Calculated properties

Task: estimate the HISS result for HfTiMoSi6 (P2).
Answer: density of states within about 0.4 eV of the Fermi level 0.205 states/eV per atom

Task: estimate the PBEsol result for a substitutional tin impurity at the iron site in CsCl-type FeSi (12.5% Sn doping).
Answer: density of states within about 0.4 eV of the Fermi level 0.613 states/eV per atom, spin polarisation near the Fermi level 31.80 %, net spin moment of the cell 2.314 μB and largest spin moment on one atom 0.721 μB

Q: What does AM05 give for ScAuGa (Pnma)?
A: The density of states within about 0.4 eV of the Fermi level is 0.565 states/eV per atom.

Task: estimate the r2SCAN result for Ba8Pd3Cu (R-3m).
Answer: density of states within about 0.4 eV of the Fermi level 0.772 states/eV per atom

Q: What does r2SCAN give for a substitutional titanium impurity at the tantalum site in TaReSi (P31m) (substituted fraction x = 1/9)?
A: The density of states within about 0.4 eV of the Fermi level is 0.525 states/eV per atom.

Task: estimate the rev-vdW-DF2 result for 4Hc-TaSe2 (P63mc).
Answer: density of states within about 0.4 eV of the Fermi level 0.669 states/eV per atom

Q: What does r2SCAN+rVV10 give for Ti6Ru5Ir (Immm)?
A: The density of states within about 0.4 eV of the Fermi level is 0.421 states/eV per atom.

Task: estimate the r2SCAN result for Ag4Al3 (Cm).
Answer: density of states within about 0.4 eV of the Fermi level 0.271 states/eV per atom

Task: estimate the r2SCAN result for a neutral vacant oxygen site (site 4 of 4) in Ba3Fe2SnO9 (P4/mmm) (periodic cell with 30 atoms) (remark: doubtful: the average over energy may be far from the value at the Fermi level itself, and can even change the other way).
Answer: density of states within about 0.4 eV of the Fermi level 0.044 states/eV per atom and spin polarisation near the Fermi level 19.69 %

Q: What does MS1 give for HfZr5GaBi2 (Amm2)?
A: The density of states within about 0.4 eV of the Fermi level is 0.441 states/eV per atom and the energy of mixing from Hf6GaBi2 and Zr6GaBi2 in the P-62m structure is -15.70 meV/atom.

Task: estimate the r2SCAN result for a neutral scandium antisite on the molybdenum site in ScMoB2 (Amm2) (periodic cell with 28 atoms).
Answer: density of states within about 0.4 eV of the Fermi level 0.372 states/eV per atom

Task: estimate the r2SCAN+D3(BJ)-ATM result for a neutral vacant ruthenium site (next to 2 Cu, 6 Ru and 6 Ta) in Ta3Ru4Cu (Pmmm) (periodic cell with 32 atoms).
Answer: density of states within about 0.4 eV of the Fermi level 0.424 states/eV per atom